First-principles data

Formula & Space group & Case & Method & Formation energy E_f [eV] \\
\hline
Ba2La2ZnW2O12 & R-3 & neutral interstitial W (W_{i}), pure-element reservoirs, 38-atom supercell & DFT-r2SCAN & 5.41 \\